First-principles data

Calculations on tetragonal AuNb2 (I4/mcm, No. 140) with r2SCAN yield a mean atomic volume of 18.4 Å^3/atom.